Task: estimate the DFT-PBEsol result for In$_{2}$La$_{3}$Mg$_{3}$Pd (space group P$\bar{6}$2m, #189).
Answer: computed bandgap energy 0.00 eV

Q: What does PET-OMat-S (machine-learned potential) give for a neutral selenium interstitial (Se$_\text{i}$) in Cr$_{5}$NaSe$_{8}$ (space group C2/m, #12) (supercell size: 28 atoms, reference: pure elements)?
A: The formation enthalpy is 1.13 eV.

Q: What does GAM give for As substituting for S (next to 1 Nb and 2 Ta) in TaNb2WS8 (space group Pmm2) (1 in 16) (remark: doubtful: it includes the strain energy of another functional's geometry)?
A: The substitutional energy is 1.92 eV.

Q: What does DFT-HSE06 give for PbGeO3 (space group Pm-3m)?
A: The computed bandgap energy is 0.92 eV.
Measurements on PbGeO3 (phase not stated) find an optical gap of 3.94 eV (powder, nanostructure, flower-like microstructures of nanorods 100-300 nm wide, optical absorption edge).

Task: estimate the DFT-PBEsol result for an Ir$_{8}$Ni$_{2}$V(100) slab (space group C2/m, #12) (19.5 Å thick).
Answer: surface energy σ 2.92 J m⁻²

Task: estimate the DFT-HSE06 result for B$_{2}$Ga$_{3}$NP$_{4}$ (space group R3m, #160) (remark: doubtful: it includes the strain energy of another functional's geometry).
Answer: formation energy -0.22 eV/atom

Task: estimate the r2SCAN+rVV10 result for an AlGeSc(010) slab (space group Cmcm, #63) (19.6 Å thick).
Answer: DOS near E$_{F}$ (about ±0.2 eV) 0.309 states/eV per atom

Task: estimate the DFT-HSE06 result for a neutral tin-on-antimony antisite (Sn$_\text{Sb}$) in Ag$_{2}$SbSnTe$_{4}$ (space group P2/m, #10) (supercell size: 32 atoms, reference: pure elements) (remark: doubtful: it includes the strain energy of another functional's geometry).
Answer: formation enthalpy -0.35 eV

Q: What does SCAN+rVV10 give for AuBr$_{4}$Cl$_{2}$Cs$_{2}$Cu (space group I4/mmm, #139) (remark: doubtful: it includes the strain energy of another functional's geometry)?
A: The formation energy is -1.29 eV/atom.

Task: estimate the HSE06+D3 result for a nanosheet of PtSSe (space group C2/m, #12) (number of layers: 2).
Answer: computed bandgap energy 1.44 eV

Q: What does DFT-PBEsol give for a neutral gadolinium vacancy (V$_\text{Gd}$) in Ruddlesden-Popper Al$_{2}$Gd$_{2}$O$_{7}$Sr (simulation box of 48 atoms)?
A: The total magnetic moment per cell is 46 μ_B and the maximum local spin moment is 6.841 μ_B.

Task: estimate the DFT-HSE06 result for a Co$_{2}$Sc$_{3}$Si$_{4}$(010) slab (space group C2/m, #12) (7.8 Å thick).
Answer: work function Φ 4.21 eV

Q: What does DFT-HSE06 give for a CaGeNi(100) slab (space group P4/nmm, #129) (8.3 Å thick) (remark: doubtful: it includes the strain energy of another functional's geometry)?
A: The surface energy σ is 0.89 J m⁻².

Q: What does PET-OMat-S (machine-learned potential) give for Fe$_{3}$NiPt$_{2}$ (space group P4/mmm, #123)?
A: The lowest Γ-point phonon frequency excluding acoustic modes (imaginary reported as negative) is 64.88 cm^-1.

Task: estimate the DFT-r2SCAN result for a fluorine-on-oxygen substitution (F$_\text{O}$) in CaLa$_{2}$O$_{4}$ (space group Fd$\bar{3}$m, #227) (1 in every 16 substituted).
Answer: total magnetic moment per cell 1 μ_B and maximum local spin moment 0.092 μ_B

Task: estimate the DFT-PBEsol result for a ThCr2Si2-type Ir$_{2}$Si$_{2}$Tb(100) slab (8.1 Å thick).
Answer: surface energy σ 2.31 J m⁻²